DFT results

compound	symmetry	system	functional	bulk modulus [GPa]	measured
W4MoGe3	I4/mcm	on the lattice of Nb4MoGe3	r2SCAN	164	-
MgWN2	P63/mmc	-	MACE-MPA-0 (machine-learned potential)	159	-
CoSi2	C2/m	-	PET-OMat-S (machine-learned potential)	150	CoSi2 (Fm-3m): bulk modulus 158 GPa (298 K, 660 A film on Si(100), from fitted C11 and C12, Brillouin scattering)
BiSr₂I	No. 123	-	PBEsol	28	-
Cr₂CdGeO₆	No. 146	in the CdCr₂SnO₆ lattice	SevenNet-0 (machine-learned potential)	124	-
TaNbW6	Amm2	-	PET-OMAD-S (machine-learned potential)	262	-
PdRhAs	No. 129	-	r2SCAN	166	-
SnZnAg₂Se₃Te	No. 8	-	PBEsol	53	-
imiterite (Ag2HgS2)	P21/c	-	r2SCAN	60	-
TiRuCoAl	Pmmm	-	r2SCAN	214	-
AsCu3	Pm-3m	-	WC	146	-
CdHg4Se5	I-4	-	PET-OMAD-S (machine-learned potential)	50	-